Ba₂Sr₃Ge₃Si₄ (P6̄2m) by r²SCAN => density of states at the Fermi energy 0.24 per eV per atom
MgRhZn2 (I4/mmm) by r²SCAN => ρλ along the worst axis 11.1 ×10⁻¹⁶ Ω m²
Rb₄CoO₄ (P1̄) by r2SCAN+U shifted to the HSE06 gap => static index of refraction (electronic only) 1.78, high-frequency dielectric constant 3.16, optical constant n at 589 nm 1.85, long-wavelength Δn 0.032, birefringence at 589 nm 0.036, νd 13
MnPaPu₂O₈ (P1̄) by r²SCAN => electron DOS mass mde 8.6 m_0, effective DOS Nc (T = 300 K) 6.3e+20 per cm³, energy distance to the next-lowest conduction band with the same spin orientation 0.02 eV, energy offset to the CBM of the other spin channel 0.93 eV, mh* 4.2 m_0, hole DOS mass mdh 2.4 m_0